formula & case & method & remark & distance from the attacked Si to the molecule's Cl [Å] \\
\hline
silicon-rich hydrogenated amorphous silicon nitride (SiN:H) with 13% H (modelled as Si52N56H16) & reaction Si-H + HCl → Si-Cl + H2 of one molecule with one Si-H bond, at one 1.49 Å bond picked as typical, with the attacked Si bonded to 1 H, 1 N and 2 Si, and the leaving H to 1 Si, in the product & r2SCAN+rVV10 & the glass is a bond-switching model & 2.10 \\